When S-doped InN (P63mc, 6.25% of N sites substituted, 2.0×10²¹ cm⁻³) (periodic array of neutral dopants, at the undoped r2SCAN lattice, no spin-orbit coupling) is calculated with LAK on r2SCAN geometries (remark: the same calculation in HSE06 missed its lab check), the increase in the optical gap ΔE_g,opt (undoped host, rigid bands, equal electron density) is 2.276 eV, the m*_opt (undoped host, rigid bands, same electron concentration) is 0.556 m_e and the rigid-band unscreened plasma energy of the pristine host at equal electron density is 2.23 eV.

When an Au substitutional on Al (AuAl) in w-AlN (net spin 2 μB at charge 0 and 1 μB at charge -1) is calculated with DD-r2SCAN (remark: such values missed their lab check), the vertical photoluminescence energy for electron capture at charge 0 is 3.58 eV, the E_abs for electron photoemission to the conduction band from q = -1 (vertical) is 4.72 eV, the E_em^vert (h⁺ capture, initial q = -1) is 1.93 eV and the vertical optical ionization energy, hole to the valence band, initial charge state 0 is 3.07 eV.

We ran ωB97M-V/C-PCM//B3LYP-D4 on the aqueous-phase oxidation of Si(OH)F2-CH2SiH3 at its Si-C bond by ethaneperoxoic acid (cluster model of either SiC or SiCO) (3 further explicit waters, etchant at 1 mol/L, multistep oxidation) (remark: this method missed its lab check; probably too high, as this functional overestimates saddles with a long O-O bond) and found that its Gibbs energy of the third transition state relative to the separated reactants (C-O forms, Si-C breaks and O-O breaks, 25 °C) is 130.8 kJ/mol.

We ran harmonic transition-state theory on RPBE//rev-vdW-DF2 on cleavage of iodine from surface-bound SiBr2I, with SiBr2 and I both staying adsorbed, on Mo5Si3(110) terminated by silicon (remark: further bonds break past the saddle) and found that its base-10 logarithm of the forward reaction rate constant in s⁻¹ at 200 °C is 11.4, its base-10 logarithm of the forward reaction rate constant in s⁻¹ at 300 °C is 11.6, its base-10 logarithm of the forward reaction rate constant in s⁻¹ at 400 °C is 11.8 and its log10 of the backward rate constant in site⁻¹ s⁻¹ at 300 °C and unit coverages is -1.2.

When a pair made of interstitial O and interstitial O (O_i–O_i) in HfO2 (space group Pca21) (charge +1, spin 1/2, about C1 symmetry, nucleus: O with 3 Hf at 2.07 to 2.16 Å, 2.63 Å from the atom with the most spin) is calculated with PBEsol on HSE06 geometries (remark: this charge is never the stable one; the electron may be partly the host's own), the ¹⁷O A_iso is -3.67 MHz, the uniaxial hyperfine constant b of the oxygen-17 nucleus (A∥ = a + 2b) is -3.07 MHz, the C_Q(¹⁷O) is 1.82 MHz and the local spin population from Voronoi analysis is 0.018 electrons.

When the breaking of the Si-O bond of Si(NH2)2(OH)-OSiH3 by HF together with HCl in water (silicon oxynitride cluster model) (3 further explicit waters, etchant at 1 mol/L, its parts already together, associative path) is calculated with ωB97M-V/SMD//B3LYP-D4 (remark: this method missed its lab check), the ΔE_el(separated reactants → reactant complex) is -98.4 kJ/mol, the electronic energy of the first saddle point (Si–F bond making with H transfer) relative to the separated-reactant asymptote is -81.0 kJ/mol, the electronic energy change from the separated reactants to the first intermediate (adduct) is -151.8 kJ/mol, the second-step (H transfer) transition-state electronic energy relative to the reactants at infinite separation is -126.1 kJ/mol, the electronic energy of the adduct intermediate IM2 with respect to the separated reactants is -129.0 kJ/mol and the electronic energy of TS3 (3 H transfers) relative to the separated reactants is -125.0 kJ/mol.

When a C substitutional on O (CO) in MgO (space group Fm-3m) (net spin 1 μB at charge +3 and 2 μB at charge +2, in a metastable form at charge +2) is calculated with HISS (remark: it has rearranged away from the named sites; one charge is never the lowest (negative U); this method missed its lab check), the (3+/2+) CTL above the VBM is 4.73 eV and the (3+/2+) CTL below the CBM is 3.09 eV.

When a Ti substitutional on Ga (TiGa) in zinc-blende GaP (net spin 1 μB at charge 0 and 2 μB at charge -1) is calculated with HSE06, the ΔQ (0/-1) is 1.03 amu^½ Å and the largest atomic displacement between the 0 and -1 charge states is 0.03 Å.